DFT results

r2SCAN predicts that Be3ScO3(BO3) in R3 has a net spin moment of 0.00 μB/atom.
PBE predicts that TaBe3B2 in P6/mmm has a net spin moment of 0.00 μB/atom.
r2SCAN predicts that La2ZrS5 in Pmc2_1 has a net spin moment of 0.00 μB/atom.
r²SCANh predicts that YCuOS in P4/nmm has a net spin moment of 0.00 μB/atom.